First-principles data

A C atom (in C5H13O2Si; bonded to 2 H, C and Si) of the adsorbed product of the step O-H* + Si(nPr)(OMe)3 → O-Si(nPr)(OMe)2* + MeOH on amorphous SiO2 bearing 4.1 OH groups per square nanometer (coverage 0.69 per nm²) was studied in HSE06 ΔSCF on r2SCAN+rVV10 geometries (remark: its lab check passed, but had no case like this; one small patch, and a learned potential made the glass; the surface is metastable, as it has a lower form; the product may have lower forms), where its core-level C 1s binding energy (from the vacuum level of the adsorbate-free surface, calibrated to one measured line) equals 290.44 eV.